Simulation summary

Crystal & Symmetry & System & Method & Remark & Result \\
\hline
Ca2MgCo2 & Immm & on the lattice of Ca2MgRh2 & PBEsol+DMFT & - & largest lasting moment of a d shell in the paramagnet 0.756 μB; largest instantaneous moment of a d shell 1.413 μB; mass enhancement of the quasiparticles 2.731 \\
tetragonal NaBTiO$_4$ & I-4 & - & PBEsol+DMFT & - & largest lasting moment of a d shell in the paramagnet 0.005 μB; largest instantaneous moment of a d shell 1.215 μB \\
orthorhombic intermetallic TaGa$_2$Co & F222 & - & PBEsol+DMFT & - & largest lasting moment of a d shell in the paramagnet 0.307 μB; largest instantaneous moment of a d shell 1.510 μB; mass enhancement of the quasiparticles 1.349 \\
cubic TiOsTe (titanium osmium telluride) & F-43m & cell parameters taken from TiFeTe & PBEsol+DMFT & - & largest lasting moment of a d shell in the paramagnet 0.000 μB; largest instantaneous moment of a d shell 1.543 μB \\
tetragonal YNi$_2$Si$_2$ (yttrium nickel silicide) & I4/mmm & - & PBEsol+DMFT & - & largest lasting moment of a d shell in the paramagnet 0.079 μB; largest instantaneous moment of a d shell 0.985 μB; mass enhancement of the quasiparticles 1.175 \\
rhombohedral TiNb$_2$AlC$_3$ (titanium niobium aluminum carbide) & R3m & - & PBEsol+DMFT & - & largest lasting moment of a d shell in the paramagnet 0.159 μB; largest instantaneous moment of a d shell 1.697 μB; mass enhancement of the quasiparticles 1.114 \\
tetragonal InMnP (indium manganese phosphide) & P4/nmm & cell parameters taken from MgMnP & PBEsol+DMFT & - & largest lasting moment of a d shell in the paramagnet 0.774 μB; largest instantaneous moment of a d shell 1.976 μB; mass enhancement of the quasiparticles 1.831 \\
LaMnFeGe2 & I-4m2 & on the lattice of LaMnFeSi2 & PBEsol+DMFT & doubtful: a control may not isolate what it is meant to, or may not be quite as described & largest lasting moment of a d shell in the paramagnet 2.737 μB; largest instantaneous moment of a d shell 3.112 μB \\
monoclinic TiMoSe$_2$Te$_2$ & P2/m & - & PBEsol+DMFT & - & largest lasting moment of a d shell in the paramagnet 0.648 μB; largest instantaneous moment of a d shell 1.957 μB; mass enhancement of the quasiparticles 1.398 \\
orthorhombic intermetallic TaMoIr$_2$ & Pmmm & - & PBEsol+DMFT & - & largest lasting moment of a d shell in the paramagnet 0.103 μB; largest instantaneous moment of a d shell 1.755 μB; mass enhancement of the quasiparticles 1.049 \\
rhombohedral intermetallic Ta$_2$V$_3$Al & R-3m & - & PBEsol+DMFT & - & largest lasting moment of a d shell in the paramagnet 0.246 μB; largest instantaneous moment of a d shell 1.874 μB; mass enhancement of the quasiparticles 1.216 \\
MnHgSe2 & R-3m & - & PBEsol+DMFT & - & largest lasting moment of a d shell in the paramagnet 3.239 μB; largest instantaneous moment of a d shell 3.478 μB \\
tetragonal intermetallic Nb$_2$RuNi & P4/mmm & cell parameters taken from W$_2$RuNi & PBEsol+DMFT & - & largest lasting moment of a d shell in the paramagnet 0.070 μB; largest instantaneous moment of a d shell 1.721 μB; mass enhancement of the quasiparticles 1.183 \\
B19 PtMo & - & (010) biaxial strain, ε = -2.4% & PBEsol+DMFT & - & largest lasting moment of a d shell in the paramagnet 0.099 μB; largest instantaneous moment of a d shell 1.751 μB; mass enhancement of the quasiparticles 1.080 \\
orthorhombic intermetallic TaW$_3$Ni$_2$ & Fmm2 & - & PBEsol+DMFT & - & largest lasting moment of a d shell in the paramagnet 0.077 μB; largest instantaneous moment of a d shell 1.094 μB; mass enhancement of the quasiparticles 1.092 \\
MnFe2Si & Fm-3m & +2.4% shear strain between [110] and [001] & PBEsol+DMFT & - & largest lasting moment of a d shell in the paramagnet 2.697 μB; largest instantaneous moment of a d shell 3.035 μB \\
orthorhombic CdVO$_3$ (cadmium vanadium oxide) & Cmcm & - & PBEsol+DMFT & - & largest lasting moment of a d shell in the paramagnet 1.011 μB; largest instantaneous moment of a d shell 1.590 μB \\
monoclinic intermetallic VAu & P2$_1$/m & - & PBEsol+DMFT & - & largest lasting moment of a d shell in the paramagnet 0.356 μB; largest instantaneous moment of a d shell 1.961 μB; mass enhancement of the quasiparticles 1.345 \\
tetragonal MnFeSe$_2$ (manganese iron selenide) & P-4m2 & cell parameters taken from MnFeS$_2$ & PBEsol+DMFT & - & largest lasting moment of a d shell in the paramagnet 4.077 μB; largest instantaneous moment of a d shell 4.205 μB \\
L12 SnPd$_3$ & - & +1.5% biaxial strain in (111), no Poisson relaxation & PBEsol+DMFT & - & largest lasting moment of a d shell in the paramagnet 0.000 μB; largest instantaneous moment of a d shell 0.673 μB; mass enhancement of the quasiparticles 1.029 \\
rhombohedral TaV$_2$MoO$_6$ (tantalum vanadium molybdenum oxide) & R3 & P = 5 GPa & PBEsol+DMFT & - & largest lasting moment of a d shell in the paramagnet 2.688 μB; largest instantaneous moment of a d shell 2.843 μB \\
tetragonal intermetallic Sc$_5$Co$_4$Pd & P4/mmm & - & PBEsol+DMFT & - & largest lasting moment of a d shell in the paramagnet 0.234 μB; largest instantaneous moment of a d shell 1.420 μB; mass enhancement of the quasiparticles 1.353 \\
orthorhombic Hf$_2$TiAlC$_4$ (hafnium titanium aluminum carbide) & Pmmm & - & PBEsol+DMFT & - & largest lasting moment of a d shell in the paramagnet 0.038 μB; largest instantaneous moment of a d shell 1.470 μB; mass enhancement of the quasiparticles 1.006 \\
2H-MoTe2 & P63/mmc & - & PBEsol+DMFT & - & largest lasting moment of a d shell in the paramagnet 0.061 μB; largest instantaneous moment of a d shell 1.785 μB \\
tetragonal intermetallic Ni$_5$Ag & P4/mmm & cell parameters taken from Ni$_5$Cu & PBEsol+DMFT & - & largest lasting moment of a d shell in the paramagnet 0.300 μB; largest instantaneous moment of a d shell 1.034 μB; mass enhancement of the quasiparticles 2.157 \\
cubic V$_6$ZnSb (vanadium zinc antimonide) & Pm-3 & - & PBEsol+DMFT & - & largest lasting moment of a d shell in the paramagnet 0.459 μB; largest instantaneous moment of a d shell 1.961 μB; mass enhancement of the quasiparticles 1.432 \\
ZrNi2Si2 & I4/mmm & - & PBEsol+DMFT & - & largest lasting moment of a d shell in the paramagnet 0.059 μB; largest instantaneous moment of a d shell 0.966 μB; mass enhancement of the quasiparticles 1.143 \\
tetragonal BaFeRhP$_2$ (barium iron rhodium phosphide) & I-4m2 & under uniaxial strain of +0.5% in the [001] direction & PBEsol+DMFT & - & largest lasting moment of a d shell in the paramagnet 0.202 μB; largest instantaneous moment of a d shell 1.751 μB; mass enhancement of the quasiparticles 1.214 \\
trigonal SrRu$_2$O$_6$ (strontium ruthenium oxide) & P-31m & - & PBEsol+DMFT & - & largest lasting moment of a d shell in the paramagnet 0.807 μB; largest instantaneous moment of a d shell 1.861 μB; mass enhancement of the quasiparticles 1.966 \\
rhombohedral Pd$_3$WSe$_5$ (palladium tungsten selenide) & R3 & - & PBEsol+DMFT & - & largest lasting moment of a d shell in the paramagnet 0.026 μB; largest instantaneous moment of a d shell 0.825 μB; mass enhancement of the quasiparticles 1.029 \\
tetragonal ordered Sc$_2$Hf$_{0.5}$Ti$_{0.5}$In$_3$ & I4/mmm & - & PBEsol+DMFT & - & largest lasting moment of a d shell in the paramagnet 0.496 μB; largest instantaneous moment of a d shell 1.683 μB; mass enhancement of the quasiparticles 1.082 \\
Cd2Fe3Si & R-3m & - & PBEsol+DMFT & - & largest lasting moment of a d shell in the paramagnet 1.899 μB; largest instantaneous moment of a d shell 2.335 μB; mass enhancement of the quasiparticles 5.175 \\